{"formula": "InGaZnO₄ in the amorphous state", "case": "In atom (bonded to 6 O; 3.24 Å from the defect) at interstitial H (charge -1; as a hydroxyl; nearest metals Zn at 2.3 Å, Ga at 2.5 Å, Zn at 2.8 Å, Ga at 2.9 Å and Ga at 3.2 Å)", "xc": "DFT-r2SCAN", "remark": "not checked against measurements; a learned potential made the glass; it may ionize in a larger cell; metals trap two of the electrons, and in HSE06 such forms are almost never as stable as charge +1; includes a lasting rearrangement of the glass; without the cell's charged background, about 0.2 eV higher per unit of positive charge; with the core hole its sign may differ", "initial-state contribution to the In 1s binding energy shift from the average over In atoms in the defect-free film [eV]": -0.16, "ΔEB(In 1s, initial state) with respect to the same site in the defect-free cell [eV]": 0.03}